rev-vdW-DF2//r²SCAN+rVV10 gives the reaction O-H* + Hf(NEtMe)4 → O-Hf(NEtMe)3* + HNEtMe (first ligand exchange) on hydroxylated hexagonal La2O3(0001), with 10.0 OH per nm² (1.20 nm² cell) (remark: r2SCAN+rVV10 missed its lab check on barriers) an effective energy barrier including the desorption step (largest climb from any state to any later state) of 0.34 eV.